Simulation summary

When the reaction HfCl4 → HfCl3* + Cl* at a full inhibitor layer of ethanol (bound by EtOH → C2H5O* + ½ H2; 6.7 per nm²) on W (110), bare (at a gas pressure of 10 Pa, in a 1.48 nm² simulation cell) is calculated with transition-state theory on rev-vdW-DF2//r2SCAN+rVV10 (remark: not checked against measurements; from a constrained structure, not a true saddle; includes a rearrangement of the surface; the inhibitors move aside, over an unknown barrier; the top may be a constrained point on the way into the layer; with estimated vibrations), the activation energy of the reaction from the adsorbed state, from the local Arrhenius slope at 250 °C is 1.34 eV, the decadic logarithm of the rate coefficient in s⁻¹ for reaction out of the adsorbed state at 250 °C is -0.7 and the log10 of the reactive sticking coefficient at 250 °C is -14.7. When the reaction [C4H9O3P]H* + MoF6 → [C4H9O3P]MoF5* + HF at a full inhibitor layer of butylphosphonic acid (bound by BuPO3H2 + OH* → PC4H10O3* + H2O; 3.4 per nm²), less one molecule per cell, on non-crystalline SiO2 with 4.1 surface OH groups per square nanometer (at a gas pressure of 10 Pa, in a 1.45 nm² simulation cell) is calculated with transition-state theory on r2SCAN+rVV10 (remark: not checked against measurements; a higher saddle may lie on the way; from a constrained structure, not a true saddle; one patch of a glass that a learned potential made; the products lie above the transition state; the slab has a lower form; the top may be a constrained point on the way into the layer; with estimated vibrations), the activation energy of the reaction from the adsorbed state, from the local Arrhenius slope at 400 °C is 0.91 eV, the log10 A (s⁻¹), reaction from the adsorbed state, 400 °C is 13.2, the decadic logarithm of the rate coefficient in s⁻¹ for reaction out of the adsorbed state at 400 °C is 6.4 and the log10 of the reactive sticking coefficient at 400 °C is -4.1. When the reaction [C4H9O3P]H* + MoOCl4 → [C4H9O3P]MoOCl3* + HCl at a full inhibitor layer of butylphosphonic acid (bound by BuPO3H2 + OH* → PC4H10O3* + H2O; 5.4 per nm²) on amorphous Al2O3 with 7.2 OH per nm² (1.11 nm² cell, gas at 10 Pa) is calculated with transition-state theory on optB88-vdW//r2SCAN+rVV10 (remark: not checked against measurements; from a constrained structure, not a true saddle; one patch of a glass that a learned potential made; the reference layer relaxed to a lower form; the slab has a lower form; the true top may be higher; with estimated vibrations), the activation energy of the reaction from the adsorbed state, from the local Arrhenius slope at 400 °C is 1.24 eV, the decadic logarithm of the rate coefficient in s⁻¹ for reaction out of the adsorbed state at 400 °C is 3.0 and the log10 of the reactive sticking coefficient at 400 °C is -9.6. When the reaction C3H9Si* + H2 → C3H10Si + H* at a full inhibitor layer of (dimethylamino)trimethylsilane (bound by SiMe3(NMe2) + H* → SiC3H9* + C2H7N; 2.0 per nm²) on OH- and NH-terminated β-Si3N4(0001) (6.0 OH/nm², 6.0 NH/nm²) (at a gas pressure of 10 Pa, in a 1.50 nm² simulation cell) is calculated with transition-state theory on ωB97M-V//r2SCAN+rVV10 (remark: r2SCAN+rVV10 missed its lab check on layers' densities and losses; the slab has a lower form), the activation energy of the reaction from the adsorbed state, from the local Arrhenius slope at 250 °C is 2.76 eV, the decadic logarithm of the rate coefficient in s⁻¹ for reaction out of the adsorbed state at 250 °C is -17.2, the log10 k_r (reverse reaction, k_r in s⁻¹) at 250 °C is -3.9, the Arrhenius-form activation energy for release of the gaseous product from the surface at 250 °C is 0.40 eV, the log10[k_des(product) (s⁻¹)] at 250 °C is 11.9 and the log10 of the reactive sticking coefficient at 250 °C is -29.3.